Compound	Space group	System	Functional	Remark	Result
the reaction cyclo[CCCH2CH2CHCHCH2CH2]* + O* → cyclo[CCCH2CH2CCHCH2CH2]* + OH* on Ir(100)	-	-	optB88-vdW//rev-vdW-DF2	the same calculation in rev-vdW-DF2 missed its lab check	E_act vs. separately adsorbed reactants 1.07 eV
SiH(NMe2)3 adsorbed on fluorinated bixbyite Y2O3(111), with 3.1 bridging F per nm²	-	coverage 0.52 per nm², intact	r2SCAN+rVV10	not checked against measurements	E_ads (negative for stable adsorption) -1.41 eV
fluorinated (0001)-oriented alpha-phase Al₂O₃, fluorine areal density 10.2×10¹⁴ cm⁻²	-	ligand transfer F* + SiCl4 → Cl* + SiFCl3, which hands Cl to a top Al atom (originally bonded to 2 O and 2 F; already with 1 Cl in place of as many F), simulation cell with a 1.37 nm² cross-section parallel to the surface	RPBE//r2SCAN+rVV10	r2SCAN+rVV10 missed its lab check on barriers; a lower path may exist; other bonds change too; the product has a lower form; the starting surface has a lower form	maximum energy climb along the path through desorption, from any state to a later one 2.53 eV
uncovered Mo(110) substrate	-	one impact of a neutral 75 eV Ar atom, impact along the surface normal, target point offset 0.1 Å from the center of the largest top-layer opening, initial lateral distances 1.56 and 1.72 Å to top Mo atoms, substrate temperature 0 K, depths referenced to the highest host atom, positive inward	r2SCAN molecular dynamics	one trajectory, not a mean	projectile depth after 0.7 fs -3.92 Å; projectile depth after 4.1 fs -3.27 Å; projectile depth after 7.5 fs -2.62 Å; projectile depth after 10.9 fs -1.97 Å; projectile depth after 14.4 fs -1.32 Å; projectile depth after 18.1 fs -0.68 Å
clean hexagonal La₂O₃(0001)	-	surface O atom (bonded to 4 La; 1.1 Å below the adsorbate-free surface's top heavy atom) beside reacted SiH2I2 (split into H2ISi (on La and O) and I (on La)), coverage 0.83 × 10¹⁴ cm⁻²	r2SCAN on r2SCAN+rVV10 geometries	other products may be lower; a little less sure, as it converged slowly	Bader charge of O with the core hole (hole charge included) -0.85 e
ferroelectric orthorhombic HfO₂	-	C-vacancy pair (C_O–v_O), charge +3, spin 1/2, on the O site with 3 Hf at a mean 2.10 Å and the O site with 4 Hf at a mean 2.18 Å, about C1 symmetry, nucleus: Hf with 7 O at 2.03 to 2.26 Å, 4.72 Å from the atom with the most spin	PBEsol on HSE06 geometries	the electron may be partly the host's own; the isotropic part lacks core polarization	¹⁷⁷Hf Fermi contact hyperfine interaction 16.0 MHz; ¹⁷⁷Hf anisotropic hyperfine parameter b (A∥ = a + 2b) 0.89 MHz
rearranged form of bare C54-TiSi₂(001), after adsorbing 11.5 Br per nm²	-	removal of one surface atom as SiBr4(g), simulation cell with a 1.57 nm² cross-section parallel to the surface	r2SCAN+rVV10	not checked against measurements; a rebuilt layer, which a real surface needn't reach; an upper bound	removal energy at the easiest site found, with any ligands taken from the surface 1.35 eV
quartz (O₂Si)	P3₂21	F-H pair (F_O–Hᵢ), spin magnetic moments of 1 and 0 μB in charge states -1 and -2, respectively	HISS	it has rearranged away from the named sites; one charge is never the lowest (negative U); the pair isn't bound at some charges; one vibration describes it poorly; such values missed their lab check	Huang–Rhys factor S for relaxation in charge state -1 from the geometry of charge state -2 52; effective phonon frequency ħΩ for charge state -1 in the -1/-2 configuration coordinate diagram 32 meV; Huang–Rhys factor S for relaxation in charge state -2 from the geometry of charge state -1 59; effective phonon frequency ħΩ for charge state -2 in the -1/-2 configuration coordinate diagram 34 meV; full width at half maximum of the emission band at 0 K for hole capture at charge -2 0.65 eV
zinc-blende Ge₀.₅Si₀.₅	F4̄3m	Cu substituting for Ge (Cu_Ge)	DD-RSH-CAM	a charge may not be stable; this method missed its lab check	most positive stable charge state 1 e
β-Si₃N₄(0001) with NH₂ and NH coverages of 6.0 and 6.0 nm⁻²	-	band of the rock of NH2 bonded to Si (mixed with the bend of NH bonded to two Si; the lower in wavenumber of 2 such; one mode per cell) at the reacting site before the step N-MoF5* + NH3 → N-MoF4(NH2)* + HF (earlier: MoF6 binds at N-H and loses F as HF; one surface proton had also moved), cell covering 1.5 square nanometres	PBEsol	not checked against measurements	IIR per cell (E ⊥ surface) 1.0 km/mol
glassy Ga₂O₃	-	O atom (bonded to 3 Ga at 1.81 to 2.09 Å), sample 5, generated by quenching, no defect introduced	LAK on r2SCAN geometries	such values missed their lab check; a learned potential made the glass; the sign means little, as η is near 1	C_Q (e²qQ/h) of ¹⁷O -4.77 MHz
OH- and H-passivated Si(100)-2×1 (one of each per dimer, OH lining one side of the row and H the other)	-	O atom (in COS; bonded to C, and to Si of the surface) of reacted COS (inserted into a surface Si-Si bond), coverage 0.85 × 10¹⁴ cm⁻²	HSE06 ΔSCF on r2SCAN+rVV10 geometries	not checked against measurements; the surface is metastable, as it has a lower form; other products may be lower	ΔBE(O 1s) vs. O bonded to C in COS(g) -3.66 eV
BaO₃Sn	Pm3̄m	cubic perovskite, uniaxial tensile stress along [100], all other stress components zero	r2SCAN	not checked against measurements; approximate; only a few wavevectors were tested	ideal strength (true stress, limited by phonon instability) 9.77 GPa; nominal tensile strain at the onset of instability 5.0 %
an α-In2Se3-type monolayer of Ga2SSe2 (S-Ga-Se-Ga-Se from the bottom)	-	the polar form is the one with its fourfold metal below, in a form with the polarity reversed, on its own relaxed lattice	LDA	not checked against measurements; the gap closes away from the polar form, so it's sensitive to the k-mesh	total energy minus that of the polar structure 31.92 meV per 5-atom cell
bare (111)-oriented Al	-	band of the bend of CH bonded to two C and Ru (mixed with the C-C stretch of CH bonded to two C and Ru; the highest in wavenumber of 6 such; 2 modes per cell) at the reacting site after the step RuCp2 → Ru(C5H5)* + C5H5*, cell covering 1.1 square nanometres	rev-vdW-DF2	not checked against measurements; the product may have lower forms	IIR per cell (E ⊥ surface) 0.0 km/mol
the reaction WF6(g) + 3 chd(g) → W(s) + 3 C6H6(g) + 6 HF(g)	-	chd: 1,3-cyclohexadiene	optB88-vdW//rev-vdW-DF2	this method missed its lab check, putting depositions too far uphill	electronic reaction energy ΔEr 2.56 eV; reaction free energy at 200 °C with each gas at 1 bar -0.85 eV; reaction free energy at 300 °C with each gas at 1 bar -1.51 eV; reaction free energy at 400 °C with each gas at 1 bar -2.18 eV